At the r2SCAN+rVV10 level, the (1 0 0) face of Bi3Pt2Sb in P21 shows a γ_surf of 0.8 J/m^2.